Computed values

AuGa intermetallic (space group Pnma), (001)-oriented surface, 6.3 Å thin film | rVV10 (remark: doubtful: it includes the strain energy of another functional's geometry) | surface energy 0.88 J/m2
indium metal (In) (space group Cmce), (001)-oriented surface, 12.6 Å thin film | PBEsol | surface energy 0.48 J/m2; vs experimental value: In (I4/mmm): mean surface energy = 0.6 J/m²
bismuth monophosphide (BiP) (space group R3m), (11-20)-oriented surface, 6.1 Å thin film | SCAN (remark: doubtful: it includes the strain energy of another functional's geometry) | surface energy 0.58 J/m2
argutite (germanium oxide), (100)-oriented surface, 11.1 Å thin film | revPBE+D3(BJ) (remark: doubtful: it includes the strain energy of another functional's geometry) | surface energy 1.27 J/m2
MoSiC2 (space group P3m1), (11-20) surface, 9.4 Å film | PBE | surface energy 1.89 J/m2
monoclinic tungsten diphosphide(100) slab, 14.9 Å thin film | PET-MAD-S 1.6 (machine-learned potential) | surface energy 1.58 J/m2
diiron nitride (Fe2N) (space group Pbcn), (001)-oriented surface, 7.1 Å thin film | PET-OMat-S (machine-learned potential) | surface energy 1.71 J/m2
beta-gallium(III) nitride(110) slab, 6.4 Å thin film | PET-OMat-S (machine-learned potential) | surface energy 1.71 J/m2
GeSiCSn(11-20) slab (space group P3m1), 3.7 Å thin film | PET-OMat-S (machine-learned potential) | surface energy 0.72 J/m2
MnP-type nickel monogermanide(001) slab, 11.5 Å thin film | PBEsol | surface energy 1.64 J/m2
VTaC2 (space group R-3m), (10-10) surface, 3.6 Å film | r2SCAN | surface energy 2.86 J/m2
lead germanide (PbGe) (space group F-43m), (110)-oriented surface, 9.1 Å thin film | PBE | surface energy 0.50 J/m2
MnP-type WP (space group Pnma), (100) surface, 11.5 Å film | PBEsol (remark: doubtful: it includes the strain energy of another functional's geometry) | surface energy 2.52 J/m2
CoFe3 intermetallic (space group P4/mmm), (110)-oriented surface, 5.9 Å thin film | PW91 (remark: doubtful: it includes the strain energy of another functional's geometry) | surface energy 2.62 J/m2
GeSi2N4(010) slab (space group P2_1/m), 4.5 Å thin film | PET-OMat-S (machine-learned potential) | surface energy 2.50 J/m2
cadmium(II) oxide (CdO) (space group Fm-3m), (001)-oriented surface, 11.9 Å thin film | MACE-MPA-0 (machine-learned potential) | surface energy 0.52 J/m2; vs experimental value: CdO (Fm-3m): mean surface energy = 0.5 J/m² (rough surface enthalpy from heat of dissolution of powder, heat of solution calorimetry)
TiWRh2 intermetallic (space group P4/mmm), (110)-oriented surface, 5.9 Å thin film | PBEsol | surface energy 2.84 J/m2
MgAg2 intermetallic (space group Cmcm), (001)-oriented surface, 9.5 Å thin film | PBEsol | surface energy 0.93 J/m2
h-magnesia(10-10) slab, 18.1 Å thin film | LDA (remark: doubtful: it includes the strain energy of another functional's geometry) | surface energy 1.35 J/m2; vs experimental value: MgO (Fm-3m): mean surface energy = 1 J/m² (298 K, in vacuum or inert gas)
BaAg2As2 (space group I4/mmm), (100) surface, 6.7 Å film | PBEsol | surface energy 0.82 J/m2
titanium tin selenide (TiSnSe4) (space group Imma), (110)-oriented surface, 8.0 Å thin film | PET-OMat-S (machine-learned potential) | surface energy 0.21 J/m2
Mg2AsI (space group R3m), (11-20) surface, 4.5 Å film | PBE | surface energy 0.25 J/m2
Ta2NbGe6 (space group C222), (001) surface, 20.4 Å film | PBEsol (remark: doubtful: it includes the strain energy of another functional's geometry) | surface energy 2.04 J/m2
Mn2CoO3 (space group Immm), (001) surface, 13.4 Å film | rigid-ion Morse (force field) | surface energy 1.71 J/m2